Computed values

1. Sn6ScCa (space group P4/mmm): DFT-PBEsol lattice constant a 4.633 Å, lattice constant c 9.180 Å
2. Cd6S5Se (space group P-4m2), substitutional Hg on the Cd site (HgCd) (site 1 of 3), 1/12 substitution: DFT-r2SCAN lattice constant a 4.195 Å, lattice constant c 17.77 Å, mean distance from the doped site to its 4 nearest neighbours 2.575 Å, change in volume per atom 0.244 %